Simulation summary

SrPbAlNbO6 in F-43m was studied in PBEsol, where its average high-frequency dielectric constant equals 5.752, its mean phonon thermal conductivity κph at a temperature of 300 K equals 3.936 W/mK, its Tr(κL)/3 at 300 K with zero isotopic mass variance equals 3.940 W/mK, its mean long-wavelength refractive index equals 2.398 and its signed birefringence (nε − nω) equals 0.000.